First-principles data

| compound | case | functional | remark | result |
|---|---|---|---|---|
| bare W(110) | reaction C6H6N* + NH3 → aniline + NH2* at a full inhibitor layer of aniline (bound by aniline → C6H6N* + ½ H2; 2.7 per nm²), 1.48 nm² cell, gas at 10 Pa | transition-state theory on r²SCAN+rVV10 | this method missed its lab check on layers' densities and losses; includes a rearrangement of the surface | Arrhenius activation energy for reaction from the adsorbed state (250 °C) 0.62 eV; base-10 logarithm of the Arrhenius A factor for reaction from the adsorbed precursor state in s⁻¹ at 250 °C 12.6; log10 of the rate constant from the adsorbed state in s⁻¹ at 250 °C 6.6 |
| clean Ru(0001) | reaction SiH(NMe2)3 → Si(NMe2)3* + H* (SiH(NMe2)3 = tris(dimethylamino)silane) at a full inhibitor layer of butanethiol (bound by BuSH → C4H9S* + ½ H2; 5.7 per nm²), less one molecule per cell,, 1.57 nm² surface unit cell, gas-phase pressure of 10 Pa | transition-state theory on rev-vdW-DF2//r²SCAN+rVV10 | not checked against measurements; a higher saddle may lie on the way; with estimated vibrations | Arrhenius activation energy for reaction from the adsorbed state (250 °C) 3.08 eV; log10 of the rate constant from the adsorbed state in s⁻¹ at 250 °C -19.3; decadic logarithm of the reverse reaction rate constant, k in s⁻¹, at 250 °C 4.0; decadic logarithm of the reaction probability per incident molecule at 250 °C -33.7 |